- interstitial O near SiO2 on the (0001) and (000-1) faces of 4H-SiC, 0.6 Å into the amorphous SiO2 from interface 2, the C face, (000-1), of 4H-SiC against SiO2, bonded to 1 C + 2 Si at charge +2, bonded to 2 Si at charge -2: r²SCAN (remark: one site in one model; a metastable level in HSE06; the same calculation in HSE06 missed its lab check) transition level above valence band of 4H-SiC (0/-1) 2.46 eV, transition level above valence band of 4H-SiC (-1/-2) 2.31 eV